Simulation summary

r²SCAN+rVV10 gives the (11-2) surface of Ta3Ni7 [C2/m] (no spin) an E_vac − E_F of 4.72 eV.